Calculations on aniline adsorbed on methylated amorphous SiO2 (a model of SiOCH), with 2.8 Si-CH3 and 1.4 OH per nm² (1.45 nm² cell, gas at 10 Pa) with transition-state theory on ωB97M-V//r²SCAN+rVV10 (remark: not checked against measurements; one patch of a glass that a learned potential made; the slab may have a lower form) yield a log10 of the equilibrium fractional coverage by the intact molecule at 250 °C, ignoring reactions of -4.8.